Simulation summary

Crystal  Symmetry  Case  Method  Result
tetragonal In<sub>5</sub>GaSe<sub>8</sub>  No. 82  -  MACE-MPA-0 (machine-learned potential)  volume 27.8 Å³ per atom
tetragonal MgBeSi<sub>2</sub>P<sub>4</sub>  No. 82  -  DFT-r2SCAN  electron effective mass 0.38 electron masses
orthorhombic C<sub>16</sub>H<sub>8</sub>Se<sub>3</sub>  No. 19  on the lattice of C16H8S3  HSE06+D3(BJ)  electron effective mass 2.52 electron masses
trigonal CsAlAsH  No. 156  +0.8% biaxial strain in the (0001) plane  DFT (LDA)  electron effective mass 0.18 electron masses